Computed values

TiPtZn₂ [F4̄3m]; DFT (r2SCAN); cell volume per atom: 14.5 Å³/atom
PdGe [P4/nmm]; DFT (r2SCAN); heat of formation: -0.35 eV atom⁻¹
Y10CoAl3 [P63/mmc]; r2SCAN+rVV10; cell volume per atom: 27.0 Å³/atom
AgMg₂InS₄ [I4̄2m]; hybrid DFT (HSE06); calculated direct band gap: 2.85 eV; calculated band gap in the presence of spin-orbit coupling: 2.84 eV
SrGa₂Te₂Se₂ [Cccm]; hybrid DFT (HSE06); calculated direct band gap: 1.89 eV; calculated band gap in the presence of spin-orbit coupling: 1.72 eV
Al₂GeTe [R3̄m]; r2SCAN+rVV10; ρ: 4.01 g/cm3; energy above the lowest-energy combination of other phases: 24 meV atom⁻¹; cohesive energy: 3.74 eV atom⁻¹
Ti9O2N4 [C2/m]; DFT (r2SCAN); ρ: 5.10 g/cm3; energy above the lowest-energy combination of other phases: 43 meV atom⁻¹; cohesive energy: 6.30 eV atom⁻¹; electronic density of states at the Fermi level N(EF): 0.55 per eV per atom
Ag2Se [Pnma]; hybrid DFT (HSE06); calculated Eg: 0.18 eV; vs expt.: Ag2Se (P212121): band gap = 0.07 eV (approximate)
MnAsS₃ [C2/m], neutral manganese vacancy, Mn-rich; r2SCAN+rVV10; defect formation enthalpy ΔHf: 3.47 eV
SrZnAs₂O₇ [P2₁/c], (011) surface; DFT (r2SCAN); surface formation energy: 0.74 J m⁻²
YRhGa [Pnma], (210) surface; DFT (r2SCAN); surface formation energy: 1.26 J m⁻²
Na₃Ir₄Ge₄ [I4̄3m]; DFT (r2SCAN); total magnetic moment per atom: 0.00 μB/atom
V₈C₇ [P4₃32], phosphorus interstitial; DFT (r2SCAN); binding energy Eb of one inserted P atom: -2.65 eV; volume change on inserting one P atom: 10.4 Å^3; change in the cell's net magnetic moment due to a single phosphorus interstitial: 0.00 Bohr magnetons
Ca₃AlAs₃ [Pnma], (102) surface; r2SCAN+rVV10; surface formation energy: 0.87 J m⁻²
AlN [Fm-3m], (100) surface; DFT (r2SCAN); surface formation energy: 1.54 J m⁻²
LiAlTiO4 [P4322]; DFT (r2SCAN); total magnetic moment per atom: 0.00 μB/atom
Tl₂₄PbHg₇Br₄₀ [I4̄m2], (100) surface; DFT (r2SCAN) (remark: perhaps lowered by a distortion); surface formation energy: 0.12 J m⁻²
ilmenite MgTiO₃; DFT (r2SCAN); total magnetic moment per atom: 0.00 μB/atom
Cu₂ZnSiSe₂S₂ [P1]; an optimally tuned hybrid (PBE-based); optimally tuned αSR: 25.3 %; spread of the WF selected for tuning: 4.03 Å²
Ac3Al5O12 [Ia-3d]; hybrid DFT (HSE06); cell volume per atom: 12.5 Å³/atom
Ir₃AsSe₇ [R3]; r2SCAN+rVV10; ρ: 9.39 g/cm3; energy above the lowest-energy combination of other phases: -47 meV atom⁻¹; cohesive energy: 4.53 eV atom⁻¹
Y₅Ge₆ [Cmmm]; DFT (r2SCAN); average vacancy-set energy: 0.56 eV
Sm₂RhGe₃ [Fmmm]; r2SCAN, harmonic; lowest Γ-point optical phonon frequency (r2SCAN, negative if imaginary): -28 cm^-1; r2SCAN frequency of the highest-lying Γ phonon before the LO-TO correction: 271 cm^-1; r2SCAN frequency of the softest cell-doubling mode (imaginary shown as negative): -29 cm^-1; largest imaginary phonon frequency (r2SCAN, given as negative, 0 if none): -29 cm^-1; highest lattice vibrational frequency from the r2SCAN meta-GGA: 273 cm^-1
PrCuGe₂ [Cmcm], (131) surface; DFT (r2SCAN) (remark: on (131), O next to Pr, H to Ge and Pr); dissociation barrier of adsorbed H₂O (r2SCAN): 0.66 eV; r2SCAN saddle-point energy for H₂O dissociation: -0.138 eV
PdAl₃₁Bi₁₆P₁₆ [C2]; r2SCAN+rVV10; heat of formation: -0.28 eV atom⁻¹
stannite-type Cu₂ZnSiTe₄; DFT (r2SCAN); heat of formation: -0.23 eV atom⁻¹
HfZr₅C₄ [C2/m], helium interstitial; DFT (r2SCAN); binding energy Eb of one inserted He atom: -2.08 eV; volume change on inserting one He atom: 4.9 Å^3; change in the cell's net magnetic moment due to a single helium interstitial: 0.00 Bohr magnetons
SnTe₂ [P3̄m1], (123̄1) surface; vdW-DF3-opt2; surface formation energy: 0.40 J m⁻²
Na₃InO₃ [P2₁/c]; DFT (r2SCAN); modulus of rigidity: 24 GPa; elastic modulus (E): 61 GPa
Cu₃GaSe₄ [I4̄2m], pair: Cu Ga; a learned potential, in random cells that it relaxed and DFT didn't; MLIP ordering energy (MLIP-relaxed cells, no DFT relaxation): 12 meV atom⁻¹
Ca₃Al₂O₆ [P2₁]; DFT (r2SCAN); modulus of rigidity: 41 GPa; elastic modulus (E): 105 GPa; vs expt.: Ca3Al2O6 (Pa-3): Young's modulus = 145 GPa
antipovite (Cu₅O₂(PO₄)₂); r2SCAN+U; ρ: 4.76 g/cm3; energy above the lowest-energy combination of other phases: 10 meV atom⁻¹